Calculated properties

We ran r2SCAN on N_O in Y2CO (No. 166) (1 in 7) and found that its density of states within about 0.4 eV of the Fermi level is 0.214 states/eV per atom. We ran optB86b-vdW on Si4Ge2CSn (Pm) and found that its density of states within about 0.4 eV of the Fermi level is 0.151 states/eV per atom. We ran PBEsol on Cl_Se (next to 1 Hf and 2 Ta) in a sheet of HfTaSe4 (12.5% Cl) and found that its density of states within about 0.4 eV of the Fermi level is 0.396 states/eV per atom. When neutral v_Hf in ordered Hf0.25Zr0.75N (No. 12) (32-atom cell) is calculated with PBEsol, the density of states within about 0.4 eV of the Fermi level is 0.266 states/eV per atom.